DFT results

According to r²SCAN, CsNaAc₂O₄ in Cmcm, #63 has an O 2p PDOS per atom integrated over occupied states of 4.9 and an O 2p-band center vs. VBM (occupied states) of -1.03 eV.

According to r²SCAN, RaAm(CO₃)₂F in R-3m, #166 has a magnetic moment per atom of 0.55 μB per atom.

According to r²SCAN, CuNiRhS4 in Imma has an intraband plasma frequency of 1.12 eV, a v_F,rms of 1.63 ×10⁵ m/s, a ρ·λ of 79.4 ×10⁻¹⁶ Ω m², a smallest principal plasma frequency of 0.95 eV, a largest principal plasma frequency of 1.27 eV and a ρλ along the most favorable axis of 65.4 ×10⁻¹⁶ Ω m².

According to r2SCAN+rVV10, K₄HgP₂ in R-3m, #166 has an E_above_hull of 0.0 meV per atom, an atomisation energy per atom of 2.13 eV atom⁻¹, a volumetric mass density of 2.84 g/cm³ and a DFT+SOC formation energy of -0.495 eV atom⁻¹.

According to r²SCAN, CoSbP in Pbca, #61 has an average Bader volume of Co of 11.4 Å^3, an average Bader volume of Sb of 20.6 Å^3 and an average Bader volume of P of 16.5 Å^3.

At the r²SCAN level, Y2Rh3In in P-3m1 shows an absorption cross section per unit volume of a small sphere in water from 400 to 700 nm of 19 μm²/μm³ and an absorption cross section per unit volume of a small sphere in water from 700 to 1350 nm of 5.9 μm²/μm³.

According to r2SCAN+U+rVV10, Mn₂VO₉ in P2₁, #4 has a density-of-states mass m_d* for holes of 9.7 m0, a N_v at 300 K of 7.6e+20 cm^-3 and a ΔE to next VB (same spin) of 0.00 eV.

At the r²SCAN level, Ag₂In in C2/c, #15 shows an imaginary part of the interband dielectric function at 3 eV of 9.7 and an imaginary part of the interband dielectric function at 5 eV of 2.9.

At the r2SCAN+rVV10 level, Ca₂LaN in P4/nmm, #129 shows a magnetic moment per atom of 0.13 μB per atom.

According to r²SCAN, SrVMnP₂ in I-4m2, #119 has a bulk elastic modulus of 64 GPa.

At the r2SCAN+rVV10 level, C₆H₈Cl₃NO in P2₁/c, #14 shows a ΔE_f of -0.36 eV atom⁻¹.

At the r2SCAN+rVV10 level, Ba₂Sn₂Sb₂As in C2/m, #12 shows an unscreened free-carrier plasma energy ħω_p of 2.25 eV, a minimum Drude plasma frequency over polarization directions of 1.36 eV, a lowest plasmon excitation energy of 11.47 eV, an absorptance averaged over the solar spectrum in the opaque limit of 57 %, a visible light transmittance of a 10 nm film of 32 % and a spectral width of the hyperbolic regime of 0.00 eV.

According to r2SCAN+rVV10, C₄H₁₄Cl₂N₂S₂Te in P-1, #2 has a rate of change of the band gap with pressure of -56.0 meV/GPa, a calculated volumetric deformation potential of the energy gap of 0.64 eV, a calculated direct-gap volume deformation potential a_V of 0.86 eV and a modulus of hydrostatic compression of 11.4 GPa.

At the r²SCAN level, SrAg₃In₆ in P2₁/m, #11 shows a d_NN(Ag–In) of 2.85 Å, a closest In–In contact distance of 3.00 Å and a d_NN(Sr–In) of 3.41 Å.

At the r²SCAN level, TiVP2 in P-3m1 shows an unscreened free-carrier plasma energy ħω_p of 2.64 eV, a lowest plasmon excitation energy of 20.07 eV, an absorptance averaged over the solar spectrum in the opaque limit of 49 %, a visible light transmittance of a 10 nm film of 29 % and a mean imaginary dielectric constant ε₂ due to interband transitions at wavelengths of 800 to 2500 nm of 33.

At the r²SCAN level, La₂Pd₄AuSn₃ in P-4m2, #115 shows a DOS(E_F) (with SOC) of 0.60 per eV per atom.